According to PBEsol+DMFT, the (1 1 0) surface plane of monoclinic lanthanum niobium oxide (LaNb2O6) (space group C2/m, monoclinic) (thickness t = 11.0 Å) has a largest paramagnetic-state d-shell local moment at long times of 0.135 μB, a largest unscreened (instantaneous) d-shell local moment of 1.408 μB and a m*/m_band of 1.057.
According to PBEsol+DMFT, a neutral missing O atom (site 7 of 8) in zeta-V2O5 (42-atom simulation cell) (remark: doubtful: differences from other cells or methods may come from unequal k-meshes, smearings or other settings) has a largest paramagnetic-state d-shell local moment at long times of 0.909 μB and a largest unscreened (instantaneous) d-shell local moment of 1.641 μB.
According to PBEsol+DMFT, a (0001) film of Pd3Ni (about 9 Å thick) has a largest paramagnetic-state d-shell local moment at long times of 0.924 μB and a largest unscreened (instantaneous) d-shell local moment of 1.046 μB.
According to PBEsol+DMFT, orthorhombic lutetium copper cobalt arsenide (LuCuCoAs2) (space group F222, orthorhombic) has a largest paramagnetic-state d-shell local moment at long times of 0.200 μB, a largest unscreened (instantaneous) d-shell local moment of 1.369 μB and a m*/m_band of 1.250.